compound; symmetry; case; method; result
ClI₃RbSTa; #1; -; DFT-PBEsol; elastic Debye temperature θD 113.2 K
Be₂CdS₃; #119; -; DFT (LDA); "elastic tensor component C33 145.5 GPa; elastic tensor component C44 49.83 GPa; Poisson's ratio (Voigt–Reuss–Hill average) 0.296; longitudinal wave speed cL in a polycrystal 6.210 km s⁻¹; speed of sound (shear waves, polycrystal) 3.340 km s⁻¹; elastic Debye temperature θD 433.9 K"
Hg5SSeTe3; R3m; +2% uniaxial strain along [0001]; DFT-PBEsol; wavenumber of the lowest-lying optical phonon at the Brillouin zone centre (negative if imaginary) 15.46 cm⁻¹
GaSnSr₂; #38; -; DFT (r2SCAN); formation enthalpy -0.7 eV/atom
Ni4Zn3Al; I4/mmm; at 2.5 GPa; HSE03; V/N 12 Å^3/atom
As₃B₂Ga; #156; -; hybrid DFT (HSE06); calculated min. direct gap 1.237 eV
ordered Sn₀.₇₅Ge₀.₂₅C; #38; -; DFT (r2SCAN); V/N 16 Å^3/atom
ordered Cd₀.₂Zn₀.₈Se; #160; biaxially strained by -0.75% in the (0001) plane; Stillinger-Weber (force field); V/N 23 Å^3/atom